With RPBE, we obtain for a (100)-oriented surface of Sn₂Ni₄Sr [I4/mcm] an adsorption energy of atomic oxygen at the GGA-RPBE level of 0.00 eV, a DFT-RPBE OH adsorption energy of -0.68 eV and a ΔE_O* − ΔE_OH* from RPBE of 0.68 eV.

Calculations on a (110)-oriented surface of AlFe₂Ge [Fm3̄m] with RPBE yield an adsorption energy of atomic oxygen at the GGA-RPBE level of -0.81 eV, an adsorption energy of atomic carbon at the GGA-RPBE level of 1.76 eV and a carbon adsorption energy minus oxygen adsorption energy calculated with the RPBE functional of 2.57 eV.

Calculations on the (201) surface of Ti2MoB2 [P4/mbm] with RPBE yield an adsorption energy of atomic oxygen at the GGA-RPBE level of -2.062 eV.

With RPBE, we obtain for the (111) surface of C15 CaNi2 [Fd-3m] an adsorption energy of atomic oxygen at the GGA-RPBE level of -1.171 eV.

Calculations on a (100)-oriented surface of In₃Co₆Fe [P2₁/m] with RPBE yield an adsorption energy of atomic oxygen at the GGA-RPBE level of 0.30 eV, a DFT-RPBE CO adsorption energy of -1.32 eV and a ΔE_O* − ΔE_CO* from RPBE of 1.62 eV.

Calculations on a (110)-oriented surface of Al₂Nb₃C [P4₁32] with RPBE yield an adsorption energy of atomic oxygen at the GGA-RPBE level of -1.775 eV.

With RPBE, we obtain for a (110)-oriented surface of NiFe₃Si [P2₁3] an adsorption energy of atomic oxygen at the GGA-RPBE level of -0.54 eV, an adsorption energy of atomic carbon at the GGA-RPBE level of 1.71 eV and a carbon adsorption energy minus oxygen adsorption energy calculated with the RPBE functional of 2.248 eV.

With RPBE, we obtain for Bi₅Sn₂In₅ [C2/m] (remark: +0.82 eV on another face) an adsorption energy of atomic oxygen at the GGA-RPBE level of 0.49 eV.

Calculations on a (112)-oriented surface of Al₂Ag₂La [P4/nmm] with RPBE yield an adsorption energy of atomic oxygen at the GGA-RPBE level of -1.958 eV.

With RPBE, we obtain for a (110)-oriented surface of tetragonal CuZr₂ an adsorption energy of atomic oxygen at the GGA-RPBE level of -2.75 eV.

Calculations on the (010) surface of η2-CuAl [C2/m] with RPBE yield an adsorption energy of atomic oxygen at the GGA-RPBE level of -1.47 eV, a DFT-RPBE OH adsorption energy of -1.30 eV and a ΔE_O* − ΔE_OH* from RPBE of -0.17 eV.

With RPBE, we obtain for a (001)-oriented surface of InNi₂Pu₂ [P4/mbm] (slab: large) an adsorption energy of atomic oxygen at the GGA-RPBE level of -2.14 eV.